Simulation summary

When the aqueous reaction of water with the SiGe model cluster SiH(GeH3)2-GeH3 that breaks the Si–Ge bond (direct reaction in pure water with no adduct, 3 more waters included explicitly, alternative to the lowest route found) is calculated with LC-ωPBE-D3(BJ)/SMD//B3LYP-D4 (remark: this method missed its lab check; rough, as a constrained structure stands in for a saddle; ωB97M-V's barriers for Ge and SiGe are far above those from measured etch rates), the Gibbs energy barrier at 25 °C (largest rise from the reactants or any minimum reached first) is 145.2 kJ/mol.
We ran r2SCAN+rVV10 on EtSH adsorbed on chlorinated monoclinic HfO2(-111), with 2.3 terminal Cl and 6.9 bridging Cl per nm² (coverage 0.76 per nm², intact) and found that its shortest hydrogen bond (S-H···Cl, from the adsorbate's H to the acceptor) is 2.58 Å.
We ran PBE0-D3(BJ)//ωB97X-D3(BJ) on the gas-phase dissociative electron attachment e⁻ + RuCpEt(CO)2 → RuEt(CO)2⁻ + Cp (remark: not checked against measurements) and found that its thermochemical threshold energy at 0 K is 2.03 eV.
We ran rev-vdW-DF2 on the band of the O-H stretch of weakly hydrogen-bonded OH bonded to two Al (one mode per cell) at the reacting site after the step O-H* + HfI4 → O-HfI3* + HI on hydroxylated α-Al2O3(0001) with a bridging OH density of 15.3 nm⁻² (A_cell = 1.4 nm²) (remark: the product may have lower forms) and found that its mean length of the stretching bonds is 0.974 Å.
When a free-standing (111) film of 5 cation layers cut from monoclinic (P21/c) Hf0.5Zr0.5O2 (Hf and Zr in alternate planes, with 1 × (O added as a peroxide) on each face per 49 Å² cell) is calculated with r2SCAN+rVV10 (remark: not checked against measurements), the effective coordination number in cation layer 1 (counted from the face with the higher vacuum level) is 6.0, the effective coordination number in cation layer 2 (counted from the face with the higher vacuum level) is 6.7, the effective coordination number in cation layer 3 (counted from the face with the higher vacuum level) is 6.7, the effective coordination number in cation layer 4 (counted from the face with the higher vacuum level) is 6.7 and the effective coordination number in cation layer 5 (counted from the face with the higher vacuum level) is 6.0.
We ran r²SCAN on Mo migration by the vacancy mechanism in WSi2 (I4/mmm) (on W's site, paired with a vacancy of W) (remark: not checked against measurements; may not be converged with the cell's size; a structure wasn't relaxed in its final electronic state) and found that its solute-vacancy binding energy (positive if they attract) is 0.02 eV.
When a Ga atom (neighbours O at 1.82, 1.85, 1.86 and 1.86 Å; nearest metal Zn at 2.93 Å) in amorphous Ga-Zn mixed oxide with a molar Ga-to-Zn ratio of 2:1 (sample 1, generated by quenching, no defect introduced) is calculated with r2SCAN ΔSCF (remark: not checked against measurements; a learned potential made the glass), the core-level Ga 2p binding-energy shift (relative to its element's mean in the defect-free film) is -0.49 eV.
We ran r²SCAN on N(Se) in 2H-WSe2 (2H polytype, at the measured lattice, charge -1, atom: W with 1 N at 2.02 Å and 5 Se at 2.54 to 2.55 Å, 2.0 Å from the defect) and found that its Bader charge of W (ground state) is 1.32 e and its change in the Bader charge of W (from the perfect crystal) is 0.22 e.
When interstitial Cu in B-Nb2O5 (C2/c) (in the growth that favours it most, with chemical potentials relative to the elements of 0 eV for Cu) is calculated with r2SCAN with HSE06 band edges (remark: a lower state may be missing; not checked against measurements), the formation energy with Fermi level at valence band top (charge +4) is -6.60 eV, the formation energy with Fermi level at valence band top (charge +3) is -6.07 eV, the formation energy with Fermi level at valence band top (charge +2) is -4.56 eV, the formation energy with Fermi level at valence band top (charge +1) is -2.13 eV and the formation energy with Fermi level in mid gap is -0.50 eV.
When the reaction P-O + H2 → P-H + H-O of one molecule with one P-O bond in phosphosilicate glass with one P to eight Si (modelled as Si32P4O74) (at one 1.55 Å bond picked as typical, with the attacked P bonded to 4 O, and the leaving O to 1 P and 1 Si at an angle of 145° to the bond) is calculated with r2SCAN+rVV10 (remark: not checked against measurements; the glass is a bond-switching model), the energy of the molecule beside the bond before it reacts (relative to the free gas and the empty glass) is 0.16 eV.
We ran HSE06 on r2SCAN geometries on an O atom (bonded to 1 In and 3 Zn; 3.54 Å from the defect) at interstitial H (charge +1; as a hydroxyl; nearest metals In at 2.6 Å, In at 2.6 Å, In at 2.7 Å, In at 2.8 Å and Zn at 3.5 Å) in a-InGaZnO (In:Ga:Zn = 5:1:6) (remark: such values missed their lab check; a learned potential made the glass; includes a lasting rearrangement of the glass) and found that its quadrupole coupling C_Q of ¹⁷O is -1.27 MHz.
We ran LDA on In-doped rocksalt AlN with 8.33% of the cation sites substituted (zero external stress, random alloy modelled by one Al44In4N48 SQS) (remark: the same calculation in r2SCAN+rVV10 missed its lab check) and found that its energy relative to the wurtzite phase is 309.4 meV per formula unit.
We ran scalar-relativistic CCSD(T) on the Al–Ca pair (neutral atoms, isolated) (lowest-energy state found, classical scattering from the repulsive branch, as a function of c.m. collision energy) (remark: not checked against measurements; less sure, as one determinant describes the pair poorly) and found that its momentum-transfer cross section (at 3000 eV) is 0.325 Å².
We ran r2SCAN on HSE06 geometries on V(As) in zinc-blende GaAs (No. 216) (charge +2, spin 1/2, about C3v symmetry, nucleus: Ga with 4 As at 2.45 to 2.46 Å, 7.83 Å from the atom with the most spin, mean of 6 alike) (remark: this charge is never the stable one; rough, as it's sensitive to the k-mesh; the isotropic part lacks core polarization; in a test radical the isotropic part was over 25% off the all-electron value) and found that its isotropic ⁶⁹Ga hyperfine coupling a is 12.9 MHz and its axial ⁶⁹Ga hyperfine coupling b (A∥ = a + 2b) is 0.47 MHz.
We ran HSE06 ΔSCF on r2SCAN+rVV10 geometries on a C atom (in C12H33HfN4; bonded to 2 H, N and C; C-N 1.48 Å, C-C 1.51 Å) of reacted Hf(NEtMe)4 (turned into C12H33HfN4 (with H from the slab, on O)) on (OH + H)/Si(100)-(2×1) (one pair per dimer, all OH on one side of the row) (θ = 0.42 nm⁻²) (remark: its lab check passed, but had no case like this; other products may be lower) and found that its core-level C 1s binding energy (from the vacuum level of the adsorbate-free surface, calibrated to one measured line) is 290.67 eV.
When a C atom (bonded to 3 H and C) of intact adsorbed Si(nPr)Cl3 on bare Mo(110) (coverage 0.89 per nm²) is calculated with PBEsol ΔSCF on r2SCAN+rVV10 geometries (remark: not checked against measurements; at best metastable, as a reacted form is lower), the core-level C 1s binding-energy shift (relative to C bonded to 3 H and C in gaseous Si(nPr)Cl3, after adding the adsorbate-free surface's work function) is -1.31 eV.